Computed values

| compound | space group | case | method | remark | effective mass of electrons [m_e] |
|---|---|---|---|---|---|
| BiNbO4 (bismuth niobate) | Cmmm, orthorhombic | - | PBEsol | - | 0.51 |
| MnS (manganese sulfide) | Cmc2_1, orthorhombic | strained +1.5% in shear between [100] and [010] | PBEsol | doubtful | 1.31 |
| Al7N2P3As2 | Imm2, orthorhombic | - | PW91 | - | 0.19 |
| defect chalcopyrite zinc thiogallate | - | -1% [100] uniaxial strain | GLLB-SC | - | 0.25 |